{"compound": "MgPb3Sn2Te6", "space_group": "P-1, no. 2", "system": "neutral tin antisite on the tellurium site (next to 2 Mg, 3 Pb and 1 Sn), 36-atom simulation cell, with respect to the elemental phases", "method": "r2SCAN+rVV10", "remark": "doubtful: it includes the strain energy of another functional's geometry", "defect formation energy [eV]": 2.40}
{"compound": "Ga8TeSe5S2", "space_group": "P3m1", "system": "neutral Se interstitial, 48-atom cell, from the pure elements", "method": "r2SCAN+D3(BJ)", "defect formation energy [eV]": 0.79}
{"compound": "HgZnSe2", "space_group": "Pmn21", "system": "neutral Se interstitial, 32-atom cell, from the pure elements", "method": "optB88-vdW", "remark": "doubtful: it includes the strain energy of another functional's geometry", "defect formation energy [eV]": 1.75}
{"compound": "K2As3", "space_group": "Fmmm, no. 69", "system": "neutral missing potassium atom (10-fold site), 30-atom supercell, K-rich conditions", "method": "r²SCAN", "defect formation energy [eV]": 2.21}
{"compound": "Zn2SSe", "space_group": "Pmm2, no. 25", "system": "neutral zinc antisite on the sulfur site (site 1 of 3), 24-atom simulation cell, with respect to the elemental phases", "method": "PBEsol+D3(BJ)", "remark": "doubtful: it includes the strain energy of another functional's geometry", "defect formation energy [eV]": 5.83}
{"compound": "Mg2AuAg", "space_group": "P4/mmm", "system": "neutral Au vacancy, 32-atom cell, from the pure elements", "method": "r2SCAN-L", "remark": "doubtful: it includes the strain energy of another functional's geometry", "defect formation energy [eV]": 1.25}
{"compound": "Zr4IrGa", "space_group": "I422, no. 97", "system": "neutral missing zirconium atom, 24-atom simulation cell, with respect to the elemental phases", "method": "r²SCAN", "defect formation energy [eV]": 3.16}
{"compound": "Cd5ZnS3Te3", "space_group": "Cm, no. 8", "system": "neutral native cadmium interstitial, 36-atom simulation cell, with respect to the elemental phases", "method": "PBEsol", "defect formation energy [eV]": 1.81}
{"compound": "Zr4CO", "space_group": "Pnc2", "system": "neutral Zr vacancy (next to 1 C and 2 O), 24-atom cell, from the pure elements", "method": "SevenNet-l3i5 (machine-learned potential)", "defect formation energy [eV]": 1.38}
{"compound": "HfTiInN", "space_group": "P-3m1, no. 164", "system": "neutral hafnium antisite on the titanium site, 32-atom simulation cell, with respect to the elemental phases", "method": "PBEsol", "defect formation energy [eV]": 0.24}
{"compound": "Y2Sc3InN6", "space_group": "Pmm2, no. 25", "system": "neutral scandium antisite on the yttrium site (site 2 of 2), 24-atom simulation cell, with respect to the elemental phases", "method": "LDA", "remark": "doubtful: it includes the strain energy of another functional's geometry", "defect formation energy [eV]": -0.21}
{"compound": "Y8C4Bi", "space_group": "C2/m, no. 12", "system": "neutral missing carbon atom (site 1 of 2), 26-atom simulation cell, with respect to the elemental phases", "method": "vdW-DF", "remark": "doubtful: it includes the strain energy of another functional's geometry", "defect formation energy [eV]": 1.47}
{"compound": "Sc5AlN6", "space_group": "Pmmm, no. 47", "system": "neutral missing scandium atom (site 1 of 3), 48-atom simulation cell, with respect to the elemental phases", "method": "PBEsol", "defect formation energy [eV]": 9.57}
{"compound": "MgRh2Al", "space_group": "Fm-3m, no. 225", "system": "neutral missing magnesium atom, 32-atom simulation cell, with respect to the elemental phases", "method": "r²SCAN", "remark": "doubtful", "defect formation energy [eV]": 2.98}
{"compound": "VSn3S8", "space_group": "R-3m, no. 166", "system": "neutral sulfur antisite on the tin site, 24-atom simulation cell, with respect to the elemental phases", "method": "MACE-MPA-0 (machine-learned potential)", "defect formation energy [eV]": 2.91}
{"compound": "MgSc4In3", "space_group": "Pmma, no. 51", "system": "neutral missing scandium atom (site 1 of 2), 32-atom simulation cell, with respect to the elemental phases", "method": "HSE06", "remark": "doubtful: it includes the strain energy of another functional's geometry", "defect formation energy [eV]": 1.56}